Crystal & Symmetry & System & Functional & Result \\
\hline
Sr₃Ag₉S₈ (strontium silver sulfide) & P-3m1, no. 164 & - & r²SCAN & theoretical density 5.69 g/cm3; decomposition energy ΔEd (compound minus competing phases) 48 meV per atom; E_coh 3.52 eV per atom; total DOS at the Fermi energy 0.53 per eV per atom \\
ordered GeTe₀.₂₅Se₀.₇₅ & R3m, no. 160 & (10-11)-oriented surface & r2SCAN+rVV10 & surface formation energy 0.4 J/m^2 \\